Calculated properties

| Formula | Case | Theory | Remark | Result |
|---|---|---|---|---|
| amorphous InGaZnO4 | O atom (bonded to 2 In, 1 Ga and 1 Zn; 2.80 Å from the defect) at interstitial H (charge -1; as H on metal; nearest metals In at 1.9 Å, In at 1.9 Å, Ga at 2.8 Å, Ga at 2.8 Å and Zn at 3.2 Å) | r²SCAN | such values missed their lab check; a learned potential made the glass; usually not the lowest form at this charge; includes a lasting rearrangement of the glass | ¹⁷O quadrupolar coupling constant C_Q -2.27 MHz; EFG asymmetry parameter η 0.40 |
| amorphous In-Zn oxide (In:Zn = 1:5) | O atom (bonded to 1 In and 3 Zn; 2.85 Å from the defect) at an O vacancy (charge 0; the missing O was bonded to 4 Zn; nearest metals Zn at 1.5 Å, Zn at 1.8 Å, Zn at 2.0 Å, Zn at 2.4 Å and Zn at 3.2 Å) | HSE06 on r2SCAN geometries | such values missed their lab check; a learned potential made the glass | ¹⁷O quadrupolar coupling constant C_Q 2.57 MHz |
| a-InGaO (In:Ga = 1:5) | O atom (bonded to 2 In and 1 Ga; 3.45 Å from the defect) at interstitial H (charge -1; as H on metal; nearest metals Ga at 1.6 Å, In at 2.5 Å, Ga at 3.0 Å, Ga at 3.2 Å and Ga at 3.5 Å) | LAK on r2SCAN geometries | such values missed their lab check; a learned potential made the glass; usually not the lowest form at this charge | ¹⁷O quadrupolar coupling constant C_Q 4.31 MHz |
| amorphous mixed oxide of indium, gallium and zinc in the atomic proportions 2:1:1 | O atom (neighbours Ga at 1.86 Å (which has 4 O), In at 2.18 Å (4 O), In at 2.19 Å (5 O), Zn at 2.22 Å (4 O); 2.68 Å from the defect) at an O vacancy holding one H (charge +1; as H on metal; the missing O was bonded to 2 Ga and 1 Zn; nearest metals Ga at 1.8 Å, Zn at 1.9 Å, Ga at 2.6 Å, Ga at 2.7 Å and Ga at 3.7 Å) | HSE06 on r2SCAN geometries | such values missed their lab check; a learned potential made the glass | ¹⁷O quadrupolar coupling constant C_Q 3.58 MHz; EFG asymmetry parameter η 0.66 |
| amorphous Ga2O3 | O atom (bonded to 3 Ga at 1.85 to 1.86 Å), no defects, quench #4 | LAK on r2SCAN geometries | such values missed their lab check; a learned potential made the glass | ¹⁷O quadrupolar coupling constant C_Q 5.41 MHz |
| amorphous mixed oxide of indium, gallium and zinc in the atomic proportions 3:1:2 | O atom (bonded to 1 In, 1 Ga and 1 Zn; 3.42 Å from the defect) at an O vacancy holding two H (charge +2; as one H on metal and a hydroxyl; the missing O was bonded to 2 In and 1 Ga; nearest metals In at 2.1 Å, In at 2.4 Å, Ga at 2.4 Å, Ga at 3.2 Å and Zn at 3.5 Å) | r²SCAN | such values missed their lab check; a learned potential made the glass; the sign means little, as η is near 1 | ¹⁷O quadrupolar coupling constant C_Q 3.44 MHz; EFG asymmetry parameter η 0.96 |